Computed values

Calculations on wz-AlN:Mg,Hf with 16.7% Mg and 16.7% Hf as percentages of all cation sites (stress-free, Al32Mg8Hf8N48 SQS supercell, one configuration, monodomain) with PBEsol (remark: not checked against measurements) yield a stiffness matrix element C11 of 292 GPa, a stiffness matrix element C12 of 136 GPa, a stiffness matrix element C13 of 120 GPa, a stiffness matrix element C33 of 209 GPa and a stiffness matrix element C44 of 92 GPa.
Calculations on yttrium-doped wurtzite Al0.67Sc0.33N (8.33% of cation sites) ((0001) thin film under -2% biaxial strain, one quasirandom Al28Sc16Y4N48 supercell, monodomain state) with r2SCAN (remark: not checked against measurements) yield a stiffness matrix element C11 of 288 GPa, a stiffness matrix element C12 of 155 GPa, a stiffness matrix element C13 of 129 GPa, a stiffness matrix element C33 of 239 GPa and a stiffness matrix element C44 of 80 GPa.
Calculations on polar orthorhombic (Pca21) Hf0.5Zr0.5O2 with Sr on 3.12% of the cation sites and compensating vacancies on 1.56% of the O sites ((111) film at +1% biaxial strain, one quasi-random Zr16Hf15SrO63 cell, single domain, axis 1 the long one and 3 along the polarization as counted from fluorite) with LDA (remark: not checked against measurements) yield a stiffness matrix element C11 of 371 GPa, a stiffness matrix element C22 of 377 GPa, a stiffness matrix element C33 of 371 GPa, a stiffness matrix element C23 of 125 GPa, a stiffness matrix element C13 of 121 GPa and a stiffness matrix element C12 of 149 GPa.
With r2SCAN+rVV10, we obtain for ZrO2:Sn (Pca2₁, Sn on 25% of cation sites) (at zero stress, single quasirandom Zr24Sn8O64 supercell without domain walls, tensor axes: 1 long axis, 3 along P (P = 0 in fluorite)) (remark: not checked against measurements) a stiffness matrix element C11 of 147 GPa, a stiffness matrix element C22 of 343 GPa, a stiffness matrix element C33 of 325 GPa, a stiffness matrix element C23 of 95 GPa, a stiffness matrix element C13 of -1 GPa and a stiffness matrix element C12 of 54 GPa.